zinc-blende gallium arsenide in F-43m, (V<sub>Ga</sub>–B<sub>Ga</sub>) defect complex, charge -2, spin 1/2, about Cs symmetry, nucleus: As with 3 Ga at 2.42 to 2.45 Å, 3.78 Å from the atom with the most spin, mean of 2 alike by DD-PBE0 on HSE06 geometries (remark: the isotropic part lacks core polarization) => Fermi contact hyperfine constant of ⁷⁵As 118 MHz, ⁷⁵As anisotropic hyperfine constant b (A∥ = a + 2b) 14.2 MHz